Simulation summary

At the r2SCAN level, In on B's site in cubic BAs (F-43m) shows a Bader charge of the In atom (defect charge 0) of 0.68 e. According to r2SCAN+rVV10, a top In atom (originally bonded to 6 F) carrying 3 H (the surface has 3 F fewer) on (011̄2) facet of InF₃ (surface area of 1.17 nm² per cell) (remark: a state may be metastable) has a Bader charge of the In atom of 1.70 e, a total Bader charge of the ligands of -1.02 e, an outward displacement of the In atom of 0.36 Å, a length of the In atom's shortest bond to the surface of 2.09 Å and a number of the In atom's remaining bonds to the surface of 3. According to r2SCAN+rVV10, a top In atom (originally bonded to 5 O) carrying 3 Cl and 1 THF (the surface has 3 H on its O atoms) on bare bixbyite In2O3(111) (1.78 nm² cell) (remark: a state may be metastable) has a Bader charge of the In atom of 1.79 e, a total Bader charge of the ligands of -1.85 e, an outward displacement of the In atom of 2.96 Å, a length of the In atom's shortest bond to the surface of 2.06 Å and a number of the In atom's remaining bonds to the surface of 1. At the r2SCAN+rVV10 level, a neutral In atom on Al's site in clean AlN(000-1)-2×2 with Al adatoms (1.00 nm² cell) shows a Bader charge of the In atom (in an adatom's place) of 1.18 e, a Bader charge of the In atom (in the second atomic layer) of 1.66 e, a Bader charge of the In atom (in the fourth atomic layer) of 1.55 e and a Bader charge of the In atom (in the sixth atomic layer) of 1.56 e.